Calculated properties

When Cu5Pt3Co (space group Fmm2, No. 42) is calculated with PBEsol, the E_form is -0.04 eV atom⁻¹.
We ran r2SCAN on Cd2Zn2SeTe3 (space group C2) and found that its a-axis lattice constant is 13.77 Å, its lattice constant b is 6.254 Å and its length of lattice vector c is 6.247 Å.
We ran HSE06 on VCrRbCl6 (space group P312, No. 149) and found that its calculated E_gap is 2.06 eV.
We ran HISS on a Se dopant on an O site in tetragonal rutile VO2 (25% Se doping) and found that its net spin magnetization integrated over the cell is 2.286 μB and its maximum local spin moment is 1.233 μB.
We ran HSE06 on Fe substituting for Zn (site 2 of 2) in MgCd2Zn2O5 (space group Cm) (1 in 6) and found that its substitution energy E_sub is 0.12 eV.
When Au10PdCu (space group C2/m, No. 12) is calculated with EAM (force field), the cell volume per atom is 16.4 A^3/atom.
We ran r2SCAN on an Ir dopant on a vanadium site in scheelite-type VYO4 (space group I41/a, No. 88) (25% Ir doping) and found that its net spin magnetization integrated over the cell is 2 μB and its maximum local spin moment is 0.884 μB.
We ran PET-MAD-S 1.6 (machine-learned potential) on a neutral vacancy on the Pt sublattice in AlCuPtIr (space group F-43m, No. 216) (relative to the pure elements, supercell of 32 atoms) and found that its formation energy E_f is 1.34 eV.
We ran PBEsol on the (010) surface of AlIn2As3 (space group Imm2, No. 44) (12.6 Å thick) and found that its EA is 4.07 eV.
When Sn2Zn2Sr3 (space group C2/m, No. 12) is calculated with r2SCAN, the a-axis lattice constant is 6.712 Å, the lattice constant b is 19.29 Å and the length of lattice vector c is 4.597 Å.
When a neutral vacancy on the Al sublattice (site 3 of 5) in Al5GaN6 (space group Amm2, No. 38) (supercell of 48 atoms) is calculated with PBEsol, the average outward movement of the atoms coordinating the defect site is 0.183 Å and the displacement d_max of the most displaced host atom is 0.248 Å.
When K substituting for Ba (site 1 of 2) in Ba3ScIr2O9 (space group P-3m1) (1 in 6) is calculated with r2SCAN, the a-axis lattice constant is 5.731 Å, the length of lattice vector c is 7.000 Å, the average distance from the impurity site to the 12 nearest atoms is 2.872 Å and the per-atom volume change ΔV/V_0 is -1.325 %.
We ran r2SCAN on a P dopant on a Ge site (site 4 of 12) in SnGe3 (space group Cm, No. 8) (1 out of 36) and found that its density of states within about 0.4 eV of the Fermi energy is 0.106 states/eV per atom.
We ran HSE12s on the (100) surface of VFePtPd (space group I-4m2) (3.8 Å film) (remark: doubtful) and found that its work function φ is 4.28 eV.
When the (100) surface of PtCoW2 (space group I4/mmm, No. 139) (3.8 Å thick) is calculated with PBEsol, the work function φ is 4.72 eV.
We ran PBEsol+DMFT on a neutral vanadium-on-Al antisite in AlV2N (space group R-3m, No. 166) (supercell of 28 atoms) and found that its largest long-lived d-shell local moment in the paramagnetic state is 0.370 μB and its largest instantaneous d-shell magnetic moment is 1.887 μB.
When the (11-20) surface of TaWCN (space group P-6m2) (5.8 Å film) is calculated with r2SCAN, the density of states within about 0.2 eV of the Fermi energy is 0.545 states/eV per atom.
We ran r2SCAN on a Pb dopant on a Sb site in YLaSbTe (space group R3m, No. 160) (1 out of 7) and found that its substitution energy E_sub is 1.20 eV.
When a neutral vacancy on the Se sublattice (site 6 of 7) in V2Mo2Se7Te (space group Cm, No. 8) (relative to the pure elements, supercell of 24 atoms) is calculated with r2SCAN+rVV10 (remark: doubtful: it includes the strain energy of another functional's geometry), the formation energy E_f is 2.47 eV.
We ran PBEsol on Sn2CuNiPd4 (space group Pmmm, No. 47) and found that its bulk modulus is 173 GPa.
We ran HSE06 on InCdSbS (space group R3m, No. 160) (remark: doubtful: it includes the strain energy of another functional's geometry) and found that its E_form is -0.42 eV atom⁻¹.
When a neutral native Pd interstitial in Bi2Pd2Sr (space group P-1, No. 2) (relative to the pure elements, supercell of 30 atoms) is calculated with rev-vdW-DF2 (remark: doubtful: it includes the strain energy of another functional's geometry), the formation energy E_f is 0.27 eV.
We ran HSE06 on a neutral native Al interstitial in Al4Ag3 (space group R3, No. 146) (28-atom host supercell, Al-rich regime) (remark: doubtful: it includes the strain energy of another functional's geometry) and found that its formation energy E_f is 2.46 eV.
When a Zr dopant on an Y site (next to 2 As and 4 Se) in Y4AsSe3 (space group I4/mmm, No. 139) (1 out of 16) is calculated with r2SCAN, the substitution energy E_sub is 1.76 eV.
We ran r2SCAN+D3(BJ) on a neutral vacancy on the Pb sublattice in PbLa2Cl2 (space group P-3m1, No. 164) (supercell of 30 atoms) and found that its calculated HOMO-LUMO gap is 0.000 eV.
When ZnHgBe2Te2Se2 (space group Cm, No. 8) is calculated with PBEsol (remark: doubtful: the gap is so narrow that the bands may be inverted), the directionally averaged hole effective mass (harmonic mean) is 0.217 m₀.
When a neutral vacancy on the O sublattice in Bi2ZnO6 (space group P-31m, No. 162) (supercell of 27 atoms) is calculated with GW (G₀W₀@HSE06), the calculated largest eigenvalue gap in the neighborhood of the Fermi level is 1.582 eV and the calculated HOMO-LUMO gap is 1.582 eV. In the lab, Bi2ZnO6 (P42/mnm) shows a band gap of 1.8 eV (approximate, n-type conductor).
When a neutral N vacancy in MnFe2ZnN (space group P4/mmm) (30-atom cell) is calculated with HSE06, the density of states within about 0.4 eV of the Fermi energy is 0.256 states/eV per atom, the spin polarization around the Fermi energy is -39.84 %, the net spin magnetization integrated over the cell is 54.84 μB and the maximum local spin moment is 3.700 μB.
When the (10-10) surface of D019 Ir3W (4.8 Å thick) is calculated with r2SCAN, the work function φ is 5.01 eV.
We ran v2-sregTM on the (111) surface of SnZr3 (space group Pm-3m, No. 221) (10.2 Å thick) and found that its work function φ is 4.24 eV.
We ran r2SCAN+SOC on the (110) surface of TiW2 (space group I4/mmm) (11.1 Å film) and found that its work function φ is 4.80 eV.
When a Li dopant on a Mg site (site 1 of 2) in YMg6Ca (space group P4/mmm, No. 123) (1 out of 24) is calculated with PBEsol, the substitution energy E_sub is 0.25 eV.